Ni3Sn (space group P63/mmc) / SevenNet-l3i5 (machine-learned potential) (remark: without LO-TO splitting) / highest zone-center phonon: 259 cm-1
CsSrInBr6 (space group #149), constrained to the CsSrInCl6 lattice / DFT-PBEsol (remark: without LO-TO splitting) / highest zone-center phonon: 202 cm-1
BaBi2Al2O7 (space group #155), (0001)-plane biaxial strain: +0.75% / hybrid DFT (HSE06) (remark: without LO-TO splitting) / highest zone-center phonon: 941 cm-1
CaLaCu2As2 (space group #164) / PET-OMat-S (machine-learned potential) (remark: without LO-TO splitting) / highest zone-center phonon: 225 cm-1